Ni5Ru (space group Cmmm); r2SCAN; Ni 3d orbital occupancy per atom 8.8; barycentre of the filled part of the Ni 3d band referenced to the Fermi energy -2.44 eV; Ru 4d orbital occupancy per atom 7.4; barycentre of the filled part of the Ru 4d band referenced to the Fermi energy -3.29 eV
MgSb2S4 (space group C2/m, #12); r2SCAN+rVV10; Sb 5s orbital occupancy per atom 1.9; occupied Sb 5s band center relative to the valence band maximum -8.16 eV; Sb 5p orbital occupancy per atom 2.4; S 3p orbital occupancy per atom 4.8; occupied S 3p band center relative to the valence band maximum -2.62 eV
GdPt2In (space group P6_3/mmc, #194); r2SCAN; Gd 5d orbital occupancy per atom 2.1; barycentre of the filled part of the Gd 5d band referenced to the Fermi energy -2.92 eV; Gd 4f orbital occupancy per atom 7.1; barycentre of the filled part of the Gd 4f band referenced to the Fermi energy -5.12 eV; Pt 5d orbital occupancy per atom 9.0; barycentre of the filled part of the Pt 5d band referenced to the Fermi energy -3.22 eV
ZnIn2Te2S2 (space group P1, #1); r2SCAN+rVV10; Zn 3d orbital occupancy per atom 10; occupied Zn 3d band center relative to the valence band maximum -6.72 eV; In 5s orbital occupancy per atom 1.0; occupied In 5s band center relative to the valence band maximum -6.20 eV; In 5p orbital occupancy per atom 1.6; Te 5s orbital occupancy per atom 1.8
Li6FeCl8 (space group I4/mmm, #139); r2SCAN+U; Fe 3d orbital occupancy per atom 6.2; occupied Fe 3d band center relative to the valence band maximum -3.42 eV; Cl 3p orbital occupancy per atom 5.7; occupied Cl 3p band center relative to the valence band maximum -2.63 eV
Sc5SiTe5 (space group C2/m, #12); r2SCAN+rVV10; Sc 3d orbital occupancy per atom 1.8; barycentre of the filled part of the Sc 3d band referenced to the Fermi energy -2.81 eV; Si 3p orbital occupancy per atom 3.5; barycentre of the filled part of the Si 3p band referenced to the Fermi energy -2.08 eV; Te 5s orbital occupancy per atom 1.7; barycentre of the filled part of the Te 5s band referenced to the Fermi energy -11.90 eV
Rb3Mn2SnCl9 (space group P-3m1, #164); r2SCAN+U+rVV10; Sn 5p orbital occupancy per atom 1.4; Cl 3p orbital occupancy per atom 5.7; occupied Cl 3p band center relative to the valence band maximum -2.98 eV
LaBi5O9 (space group Cm, #8); r2SCAN; Bi 6p orbital occupancy per atom 1.4; occupied Bi 6p band center relative to the valence band maximum -3.77 eV; O 2p orbital occupancy per atom 4.9; occupied O 2p band center relative to the valence band maximum -2.64 eV
La2GeSi2 (space group C2/m, #12); r2SCAN; Ge 4p orbital occupancy per atom 2.7; barycentre of the filled part of the Ge 4p band referenced to the Fermi energy -3.32 eV; Si 3p orbital occupancy per atom 2.8; barycentre of the filled part of the Si 3p band referenced to the Fermi energy -2.92 eV
Ag2HgSiSe3S (space group Cm, #8); r2SCAN+rVV10; Ag 4d orbital occupancy per atom 9.8; occupied Ag 4d band center relative to the valence band maximum -3.39 eV; Hg 5d orbital occupancy per atom 10; occupied Hg 5d band center relative to the valence band maximum -6.93 eV; Si 3p orbital occupancy per atom 2.2; Se 4p orbital occupancy per atom 4.7
Lu2Pd2O7 (space group Fd-3m, #227); r2SCAN; O 2p orbital occupancy per atom 4.9; occupied O 2p band center relative to the valence band maximum -2.82 eV
Mg4SnSb (space group P4/mmm, #123); r2SCAN; Sn 5s orbital occupancy per atom 1.7; barycentre of the filled part of the Sn 5s band referenced to the Fermi energy -8.82 eV; Sn 5p orbital occupancy per atom 4.6; barycentre of the filled part of the Sn 5p band referenced to the Fermi energy -3.36 eV; Sb 5s orbital occupancy per atom 1.8; barycentre of the filled part of the Sb 5s band referenced to the Fermi energy -10.93 eV
RhPTe (space group P2_1/c, #14); r2SCAN; Rh 4d orbital occupancy per atom 8.2; occupied Rh 4d band center relative to the valence band maximum -3.45 eV; P 3p orbital occupancy per atom 3.4; occupied P 3p band center relative to the valence band maximum -4.19 eV; Te 5s orbital occupancy per atom 1.8; occupied Te 5s band center relative to the valence band maximum -12.26 eV
C8H14O6 (space group P2_1, #4); r2SCAN+rVV10; C 2p orbital occupancy per atom 2.6; occupied C 2p band center relative to the valence band maximum -5.07 eV; H 1s orbital occupancy per atom 0.6; occupied H 1s band center relative to the valence band maximum -5.13 eV; O 2p orbital occupancy per atom 4.7; occupied O 2p band center relative to the valence band maximum -3.86 eV
Gd3CCl3 (space group I4_132, #214); r2SCAN; Gd 5d orbital occupancy per atom 1.9; barycentre of the filled part of the Gd 5d band referenced to the Fermi energy -3.45 eV; Gd 4f orbital occupancy per atom 7.1; barycentre of the filled part of the Gd 4f band referenced to the Fermi energy -5.80 eV; C 2p orbital occupancy per atom 3.3; barycentre of the filled part of the C 2p band referenced to the Fermi energy -2.62 eV
SrRhCu2 (space group Pmmn, #59); r2SCAN; Rh 4d orbital occupancy per atom 8.8; barycentre of the filled part of the Rh 4d band referenced to the Fermi energy -1.89 eV; Cu 3d orbital occupancy per atom 9.8; barycentre of the filled part of the Cu 3d band referenced to the Fermi energy -2.86 eV
TiMnPd2 (space group I4/mmm, #139); r2SCAN; Ti 3d orbital occupancy per atom 2.8; barycentre of the filled part of the Ti 3d band referenced to the Fermi energy -2.10 eV; Mn 3d orbital occupancy per atom 5.5; barycentre of the filled part of the Mn 3d band referenced to the Fermi energy -3.35 eV; Pd 4d orbital occupancy per atom 9.3; barycentre of the filled part of the Pd 4d band referenced to the Fermi energy -3.78 eV
CsRbS2 (space group Pnma, #62); r2SCAN+rVV10; Cs 5p orbital occupancy per atom 6.0; occupied Cs 5p band center relative to the valence band maximum -8.42 eV; Rb 4p orbital occupancy per atom 6.0; occupied Rb 4p band center relative to the valence band maximum -10.85 eV; S 3p orbital occupancy per atom 4.9; occupied S 3p band center relative to the valence band maximum -1.99 eV
Zr4PtAu (space group P4/mcc, #124); r2SCAN; Zr 4d orbital occupancy per atom 3.1; barycentre of the filled part of the Zr 4d band referenced to the Fermi energy -1.50 eV; Pt 5d orbital occupancy per atom 8.8; barycentre of the filled part of the Pt 5d band referenced to the Fermi energy -4.28 eV; Au 5d orbital occupancy per atom 9.5; barycentre of the filled part of the Au 5d band referenced to the Fermi energy -5.66 eV
Ba6Ag2As (space group P2_1/c, #14); r2SCAN; Ba 5p orbital occupancy per atom 6.0; barycentre of the filled part of the Ba 5p band referenced to the Fermi energy -14.58 eV; Ag 4d orbital occupancy per atom 9.9; barycentre of the filled part of the Ag 4d band referenced to the Fermi energy -4.80 eV; As 4s orbital occupancy per atom 1.9; barycentre of the filled part of the As 4s band referenced to the Fermi energy -9.85 eV
NaNbAs2O7 (space group P1, #1); r2SCAN; Nb 4d orbital occupancy per atom 2.6; occupied Nb 4d band center relative to the valence band maximum -3.52 eV; As 4s orbital occupancy per atom 0.9; occupied As 4s band center relative to the valence band maximum -7.24 eV; As 4p orbital occupancy per atom 1.4; occupied As 4p band center relative to the valence band maximum -4.30 eV
RuAsTe (space group P21); r2SCAN; Te 5s orbital occupancy per atom 1.7; occupied Te 5s band center relative to the valence band maximum -11.82 eV; Te 5p orbital occupancy per atom 3.9; occupied Te 5p band center relative to the valence band maximum -3.74 eV
BaAu2Sn2 (space group I4/mmm, #139); r2SCAN; Ba 5p orbital occupancy per atom 6.0; barycentre of the filled part of the Ba 5p band referenced to the Fermi energy -13.69 eV; Au 5d orbital occupancy per atom 9.7; barycentre of the filled part of the Au 5d band referenced to the Fermi energy -4.73 eV; Sn 5s orbital occupancy per atom 1.7; barycentre of the filled part of the Sn 5s band referenced to the Fermi energy -7.10 eV
BaCu2Zn (space group Pmmn, #59); r2SCAN; Ba 5p orbital occupancy per atom 6.0; barycentre of the filled part of the Ba 5p band referenced to the Fermi energy -14.22 eV; Cu 3d orbital occupancy per atom 9.8; barycentre of the filled part of the Cu 3d band referenced to the Fermi energy -3.16 eV; Zn 3d orbital occupancy per atom 10; barycentre of the filled part of the Zn 3d band referenced to the Fermi energy -7.43 eV